gaseous MoFCl2⁺, triplet, cation of: dichlorofluoromolybdenum by r²SCAN-D4//ωB97X-D3(BJ) (remark: the singlet is spin-contaminated, so the true gap is probably about twice this) => electronic energy of the singlet relative to the triplet 0.22 eV
gaseous Ti(NH2)(NMe2), name: amido(dimethylamido)titanium by B2GP-PLYP-D3(BJ)//ωB97X-D3(BJ) (remark: the singlet is spin-contaminated, so the true gap is probably about twice this; a structure keeps a stray imaginary mode) => electronic energy of the singlet relative to the triplet 0.39 eV
gaseous RhOCl2⁻, triplet, anion of: dichlorooxorhodium by r²SCAN-D4//ωB97X-D3(BJ) (remark: the singlet is spin-contaminated, so the true gap is probably about twice this) => electronic energy of the singlet relative to the triplet 0.26 eV
gaseous Ir(CO)(NH3)⁺, triplet, cation of: ammine(carbonyl)iridium by r²SCAN-D4//ωB97X-D3(BJ) (remark: the singlet is spin-contaminated, so the true gap is probably about twice this) => electronic energy of the singlet relative to the triplet 0.23 eV
gaseous MnO2Cl, name: chlorodioxomanganese by B2GP-PLYP-D3(BJ)//ωB97X-D3(BJ) (remark: the singlet is spin-contaminated, so the true gap is probably about twice this; a ground state's spin is unsure; spin-contaminated) => electronic energy of the singlet relative to the triplet -0.93 eV
gaseous NbCl4⁻, triplet, anion of: niobium tetrachloride by PBE0-D3(BJ)//ωB97X-D3(BJ) (remark: the singlet is spin-contaminated, so the true gap is probably about twice this) => electronic energy of the singlet relative to the triplet 0.37 eV
gaseous MoH5⁻, triplet, anion of: molybdenum pentahydride by PBE0-D3(BJ)//ωB97X-D3(BJ) (remark: the singlet is spin-contaminated, so the true gap is probably about twice this) => electronic energy of the singlet relative to the triplet 0.31 eV
gaseous SiI⁻, triplet, anion of: iodosilylidyne radical by r²SCAN-D4//ωB97X-D3(BJ) (remark: the singlet is spin-contaminated, so the true gap is probably about twice this) => electronic energy of the singlet relative to the triplet 0.18 eV
gaseous Rh(OMe), name: methoxorhodium by ωB97M-V//ωB97X-D3(BJ) (remark: the singlet is spin-contaminated, so the true gap may differ much) => electronic energy of the singlet relative to the triplet 0.21 eV
gaseous MoCl4(OtBu)⁻, triplet, anion of: (tert-butoxo)tetrachloromolybdenum by PBE0-D3(BJ)//ωB97X-D3(BJ) (remark: the singlet is spin-contaminated, so the true gap is probably about twice this) => electronic energy of the singlet relative to the triplet 0.34 eV
gaseous OsCl3⁺, triplet, cation of: osmium trichloride by B2GP-PLYP-D3(BJ)//ωB97X-D3(BJ) (remark: the singlet is spin-contaminated, so the true gap is probably about twice this) => electronic energy of the singlet relative to the triplet 0.36 eV
gaseous WF4Cl⁻, triplet, anion of: chlorotetrafluorotungsten by r²SCAN-D4//ωB97X-D3(BJ) (remark: the singlet is spin-contaminated, so the true gap is probably about twice this) => electronic energy of the singlet relative to the triplet 0.22 eV
gaseous Bi(SiH3), name: (silyl)bismuth by r²SCAN-D4//ωB97X-D3(BJ) (remark: the singlet is spin-contaminated, so the true gap is probably about twice this) => electronic energy of the singlet relative to the triplet 0.30 eV
gaseous ReOF2⁺, triplet, cation of: difluorooxorhenium by B2GP-PLYP-D3(BJ)//ωB97X-D3(BJ) (remark: the singlet is spin-contaminated, so the true gap may differ much; a ground state's spin is unsure) => electronic energy of the singlet relative to the triplet -0.04 eV
gaseous Ru(Me-amd)(CO)⁻, triplet, anion of: carbonyl(N,N'-dimethylacetamidinato)ruthenium by PBE0-D3(BJ)//ωB97X-D3(BJ) (remark: the singlet is spin-contaminated, so the true gap may differ much) => electronic energy of the singlet relative to the triplet 0.19 eV
gaseous VS2⁻, triplet, anion of: vanadium disulfide by B2GP-PLYP-D3(BJ)//ωB97X-D3(BJ) (remark: the singlet is spin-contaminated, so the true gap is probably about twice this; spin-contaminated) => electronic energy of the singlet relative to the triplet 0.51 eV
gaseous TaI4⁻, triplet, anion of: tantalum tetraiodide by B2GP-PLYP-D3(BJ)//ωB97X-D3(BJ) (remark: the singlet is spin-contaminated, so the true gap is probably about twice this) => electronic energy of the singlet relative to the triplet 0.30 eV
gaseous W(PF3)2, name: bis(trifluorophosphine)tungsten by ωB97M-V//ωB97X-D3(BJ) (remark: the singlet is spin-contaminated, so the true gap may differ much) => electronic energy of the singlet relative to the triplet 0.22 eV
gaseous ZrMe2, name: dimethylzirconium by ωB97M-V//ωB97X-D3(BJ) (remark: the singlet is spin-contaminated, so the true gap may differ much; a ground state's spin is unsure) => electronic energy of the singlet relative to the triplet -0.01 eV
gaseous MoO2I⁻, triplet, anion of: iododioxomolybdenum by PBE0-D3(BJ)//ωB97X-D3(BJ) (remark: the singlet is spin-contaminated, so the true gap may differ much) => electronic energy of the singlet relative to the triplet 0.19 eV
gaseous PdO, name: palladium monoxide by B2GP-PLYP-D3(BJ)//ωB97X-D3(BJ) (remark: the singlet is spin-contaminated, so the true gap is probably about twice this) => electronic energy of the singlet relative to the triplet 0.18 eV
gaseous P(SiH3), name: (silyl)phosphorus by B2GP-PLYP-D3(BJ)//ωB97X-D3(BJ) (remark: the singlet is spin-contaminated, so the true gap is probably about twice this) => electronic energy of the singlet relative to the triplet 0.35 eV
gaseous Ti(OiPr)2, name: diisopropoxotitanium by B2GP-PLYP-D3(BJ)//ωB97X-D3(BJ) (remark: the singlet is spin-contaminated, so the true gap is probably about twice this) => electronic energy of the singlet relative to the triplet 0.39 eV
gaseous TaF2⁺, triplet, cation of: tantalum difluoride by B2GP-PLYP-D3(BJ)//ωB97X-D3(BJ) (remark: the singlet is spin-contaminated, so the true gap is probably about twice this) => electronic energy of the singlet relative to the triplet 0.21 eV
gaseous WS, name: tungsten monosulfide by B2GP-PLYP-D3(BJ)//ωB97X-D3(BJ) (remark: the singlet is spin-contaminated, so the true gap is probably about twice this; a ground state's spin is unsure; spin-contaminated) => electronic energy of the singlet relative to the triplet 0.22 eV
gaseous Ti(OMe)⁻, triplet, anion of: methoxotitanium by r²SCAN-D4//ωB97X-D3(BJ) (remark: the singlet is spin-contaminated, so the true gap is probably about twice this) => electronic energy of the singlet relative to the triplet 0.38 eV
gaseous TiOI⁻, triplet, anion of: iodooxotitanium by PBE0-D3(BJ)//ωB97X-D3(BJ) (remark: the singlet is spin-contaminated, so the true gap is probably about twice this) => electronic energy of the singlet relative to the triplet 0.22 eV
gaseous MoClBr3, name: tribromochloromolybdenum by ωB97M-V//ωB97X-D3(BJ) (remark: the singlet is spin-contaminated, so the true gap is probably about twice this) => electronic energy of the singlet relative to the triplet 0.32 eV
gaseous MoI3⁺, triplet, cation of: molybdenum triiodide by ωB97M-V//ωB97X-D3(BJ) (remark: the singlet is spin-contaminated, so the true gap may differ much) => electronic energy of the singlet relative to the triplet 0.25 eV
gaseous TiF(OH), name: fluoro(hydroxo)titanium by PBE0-D3(BJ)//ωB97X-D3(BJ) (remark: the singlet is spin-contaminated, so the true gap is probably about twice this) => electronic energy of the singlet relative to the triplet 0.48 eV
gaseous RuF5⁺, triplet, cation of: ruthenium pentafluoride by B2GP-PLYP-D3(BJ)//ωB97X-D3(BJ) (remark: the singlet is spin-contaminated, so the true gap is probably about twice this) => electronic energy of the singlet relative to the triplet 0.26 eV
gaseous TaHF2, name: difluorohydridotantalum by ωB97M-V//ωB97X-D3(BJ) (remark: the singlet is spin-contaminated, so the true gap may differ much; a ground state's spin is unsure) => electronic energy of the singlet relative to the triplet 0.14 eV